Calculated properties

oxygen vacancy near the a-Al2O3/a-SiO2 interface, 6.1 Å into the amorphous SiO2 from interface 1, total charge 0, reaction: among the atoms of Si-Si + HF, a step that breaks F-H and forms Si-H and Si-F by RPBE (remark: one path at one site in one model; a more direct path may be much lower; may include a change elsewhere in the stack; not checked against measurements) → activation energy for the reverse reaction, E_a,r 3.90 eV
regular As-As bond with added H and F near the interface of Al2O3 on As-terminated In0.5Ga0.5As(001), interface 1 (Al2O3 on the upper As-terminated In0.5Ga0.5As(001) face), 1.2 Å into the In0.5Ga0.5As by TASK (remark: one site in one model; shallow levels aren't counted; includes a wider rearrangement of the stack) → charge state with the lowest formation energy at every Fermi level in the In0.5Ga0.5As gap 0.00 e
thermal atomic layer deposition of Ni on Ni(111) from NiCl2 and HCOOH, with NiCl2 dosed first, doses: 10 Pa for 2 s then 100 Pa for 10 s, with 5 s purges by a mean-field microkinetic model on RPBE//rev-vdW-DF2 (worse than guessing on published processes) (remark: this model missed its lab check; growth may be false or begin too cold, as the functionals may put it too far downhill; no growth of Ni) → net areal density of Ni atoms added per cycle at 100 °C 0.00 atoms/nm², net areal density of Ni atoms added per cycle at 200 °C 0.014 atoms/nm²
hydroxyl-covered monoclinic ZrO2(-111) with a bridging OH density of 4.5 × 10¹⁴ cm⁻², surface Zr atom (bonded to 6 O, and to Cl of the adsorbate; 1.2 Å below the adsorbate-free surface's top heavy atom) beside the adsorbed product of the step O-H* + TaCl5 → O-TaCl4* + HCl, at a coverage of 0.75/nm² by HSE06 ΔSCF on r2SCAN+rVV10 geometries (remark: its lab check passed, but had no case like this; its calibration, in a metal, may not carry over; the product may have lower forms; less sure for a transition metal in a compound) → BE(Zr 3d5/2) relative to E_vac of the surface prior to adsorption (single-line experimental calibration) 186.47 eV
β-Si3N4(0001) with 6.0 NH2 and 6.0 NH per nm², etch step (*N)2(*NH)Si(OCH3) + HCl(g) → (*N)2(*NH)SiCl + CH3OH(g) (HCl replacing OCH3), 1.50 nm² cell by transition-state theory on r2SCAN+rVV10 (remark: this method missed its lab check on barriers; a higher saddle may lie on the way; a proton is already shared or passed in the adsorbed state; the saddle may be that of another motion) → common logarithm of the rate coefficient in s⁻¹ for crossing the barrier from the adsorbed state at 25 °C -25.8, common logarithm of the rate coefficient in s⁻¹ for crossing the barrier from the adsorbed state at 250 °C -8.9, common logarithm of the rate coefficient in s⁻¹ for crossing the barrier from the adsorbed state at 600 °C 0.2
ligand-exchange pathway from Co(CH2CHCH2)(CO)3 + SiH2I2 to CoI(CO)3 + SiH2ICH2CHCH2 in the gas phase by r2SCAN-D4//ωB97X-D3(BJ) (remark: not checked against measurements) → ΔH_rxn at 298 K 37.7 kJ/mol
interstitially incorporated C close to where the SiO2 film meets the 4H-SiC(1-100) substrate, 0.6 Å from interface 2 inside amorphous SiO2, coordinated by 1 C + 1 O in the +2 charge state and by 1 C + 2 Si in the -2 state by DFT-HSE06 (remark: one site in one model; one charge is only metastable; not converged with the cell's size; this method missed its lab check; includes rebonding) → ε_vert(-2 → -1) − E_VBM of 4H-SiC 1.90 eV, relaxation energy after the vertical transition from charge -2 to -1 1.48 eV, configuration coordinate displacement ΔQ for the -1/-2 transition 6.2 amu^½ Å
amorphous GaZnO_x (Ga/Zn = 1/2), interstitial H (charge +1) by DFT-r2SCAN (remark: not checked against measurements; a learned potential made the glass; without the cell's charged background, about 0.2 eV higher per unit of positive charge; with the core hole its sign may differ; most sites include a lasting rearrangement of the glass) → initial-state O 1s binding energy shift (averaged over non-hydroxyl O within 4 Å of the defect, relative to the same atoms in the defect-free structure, mean of 27 sites) 0.09 eV, initial-state chemical shift of the O 1s binding energy (average for O up to 4 Å from the defect, OH groups excluded, relative to their own defect-free values, lower end of the range over 27 sites) -0.04 eV, ΔBE(O 1s) (initial state, with defect minus without for the same atoms, mean over non-OH O at r ≤ 4 Å from the defect, max over 27 sites) 0.21 eV
hafnon (hafnium silicate), nearest-neighbor Al_Si–Ti_Hf pair, charge +2, spin 3/2, about C1 symmetry, nucleus: Al with 4 O at 1.69 to 1.81 Å, part of the defect, 1.81 Å from the atom with the most spin by DFT-HSE06 → ²⁷Al C_Q -14.8 MHz, η_EFG 0.64, net spin within the atom's Voronoi cell -0.006 electrons, N_s↑ − N_s↓ in the atom's PAW sphere -0.005 electrons, p-projected spin magnetization within the atom's PAW sphere -0.009 electrons, atomic d spin population ρ_d (PAW sphere) 0.002 electrons
breaking of the Si–O linkage by HF in water for phosphosilicate glass modeled as the Si(OH)3-OPO(OH)2 cluster, 3 extra explicit H2O, [etchant] = 1 M, associative pathway by LC-ωPBE-D3(BJ)/SMD//B3LYP-D4 (remark: this method missed its lab check) → relative Gibbs energy of the intermediate adduct (25 °C, separated reactants taken as zero) -20.8 kJ/mol
Mn on Mo's site beside an adatom of H in free-standing monolayer 2H-MoTe2 by r2SCAN+rVV10 (remark: the same atoms are lower as another defect; not checked against measurements) → formation energy when neutral (from α-Mn, H2 gas and bcc Mo) 1.55 eV
hydroxylated monoclinic HfO2(-111), with 2.3 terminal OH and 2.3 bridging OH per nm², O atom (bonded to C and Hf; one of 2 alike) of intact adsorbed Hf(OtBu)4, coverage 0.57 per nm² by PBEsol ΔSCF on r2SCAN+rVV10 geometries (remark: its lab check passed, but had no case like this) → BE(O 1s) relative to E_vac of the surface prior to adsorption (single-line experimental calibration) 535.61 eV, O 1s BE shift from the substrate signal 0.26 eV
NbAs [I41md], free-standing 2.95 nm thick (001) film, 20 atomic layers, unlike faces with the top one Nb-terminated by RPBE on rescaled r2SCAN geometries → density of states at the Fermi level 0.276 states/(eV atom)
β-Ga2O3 [C2/m], Gd on Ga's site, octahedral Ga site, neutral, 1e20 defects/cm³ by PBEsol (partly with r2SCAN force constants) + T-matrix and Boltzmann transport (remark: the same calculation in r2SCAN missed its lab check; the longest shear waves are probably too slow) → mean phonon-defect scattering rate τ⁻¹ at 1 THz from the force-constant perturbation V_K alone 0.64 ns⁻¹
amorphous In-Ga-Zn-O (In:Ga:Zn = 1:4:1), O atom (bonded to 3 Ga and 1 Zn; 2.86 Å from the defect) at interstitial H (charge +1; as a hydroxyl; nearest metals Ga at 2.5 Å, Ga at 2.5 Å, Ga at 2.8 Å, Ga at 2.8 Å and In at 3.0 Å) by DFT-r2SCAN (remark: such values missed their lab check; a learned potential made the glass) → ¹⁷O quadrupolar coupling constant C_Q 1.22 MHz, quadrupolar asymmetry 0.62
SnF4(001), reaction Sn* + 4 F* + 2 H2O(g) → Sn vacancy + SnF2(OH)2(g) + 2 HF(g) at a top Sn atom (originally bonded to 6 F), 1.65 nm² cell by r2SCAN+rVV10 (remark: this method missed its lab check on which materials etch) → energy of the overall reaction per atom removed 5.03 eV
GaN (gallium nitride), nearest-neighbor Cd_Ga–Ge_Ga pair, charge +1, spin 1/2, about C1 symmetry, nucleus: Ga with 4 N at 1.92 to 1.97 Å, 1.94 Å from the atom with the most spin by DFT-HSE06 (remark: the isotropic part lacks core polarization) → gallium-69 hyperfine parameter along the principal axis of weakest coupling -91.0 MHz, intermediate-magnitude principal value of the ⁶⁹Ga hyperfine tensor -94.5 MHz, gallium-69 hyperfine parameter along the principal axis of strongest coupling -95.7 MHz
SiC (silicon carbide) [P63mc, No. 186], molybdenum on the silicon sublattice at the Si core of a basal 90° Shockley partial, 4H polytype, Burgers vector 1/3⟨1-100⟩, line along ⟨11-20⟩, glide plane (0001), core structure: glide set, with the single-period reconstruction, one defect per 12.3 Å of line by DFT-r2SCAN (remark: this method missed its lab check in Si) → E_b to the dislocation (E_b > 0 attractive), E_F − E_VBM = 0.51 eV 1.29 eV, E_b to the dislocation (E_b > 0 attractive), E_F − E_VBM = 2.07 eV 1.34 eV
unfunctionalized TiC(100), ordered monolayer of the thiol C10H5F17S (R-SH → RS* + ½ H2, R = 1H,1H,2H,2H-perfluorodecyl), 3.57 × 10¹⁴ molecules/cm², 2 per cell by optB88-vdW on rev-vdW-DF2 geometries (remark: this kind of calculation missed its lab check; such changes were mostly too negative; noisy by about 0.05 eV) → work function change upon coating -0.10 eV
amorphous InZnO_x (In/Zn = 1/2), 12 non-hydroxyl O atoms (those within 4 Å of the defect) at interstitial H (charge +1; as a hydroxyl; nearest metals Zn at 2.4 Å, Zn at 2.4 Å, Zn at 2.5 Å, Zn at 2.6 Å and In at 2.6 Å) by DFT-r2SCAN (remark: not checked against measurements; a learned potential made the glass; without the cell's charged background, about 0.2 eV higher per unit of positive charge) → mean initial-state chemical shift in O 1s binding energy with respect to the same sites in the defect-free host 0.18 eV
F-43m InSb host with magnesium incorporated at 3.12% of the indium lattice positions (4.5×10²⁰ cm⁻³), periodic impurity array (q = 0), undoped r2SCAN+rVV10 latt. params., w/o SOC by DFT-r2SCAN (remark: the same calculation in HSE06 missed its lab check) → increase in the optical gap ΔE_g,opt 0.461 eV, free-hole optical mass m_opt 0.386 m₀, unscreened plasma frequency 1.27 eV
amorphous In-Ga-Zn-O (In:Ga:Zn = 3:2:1), O atom (bonded to 3 In and 1 Ga at 1.87 to 2.31 Å), undefected host, quenched structure no. 5 by HSE06 on r2SCAN geometries (remark: such values missed their lab check; a learned potential made the glass; the sign means little, as η is near 1) → ¹⁷O quadrupolar coupling constant C_Q -1.94 MHz
amorphous InGaO_x (In/Ga = 1/5), Ga atom (bonded to 5 O at 1.84 to 2.09 Å), undefected host, quenched structure no. 4 by DFT-r2SCAN (remark: such values missed their lab check; a learned potential made the glass) → nuclear quadrupole coupling constant C_Q of ⁷¹Ga 12.3 MHz, quadrupolar asymmetry 0.55
α-alumina, Si_Al, spin state with total moment 0 μB for defect charge -1 and 1 μB for defect charge -2 by DFT-HSE06 (remark: it has rearranged away from the named sites) → configuration coordinate displacement ΔQ for the -1/-2 transition 3.45 amu^½ Å, largest atomic displacement between the -1 and -2 charge states 0.40 Å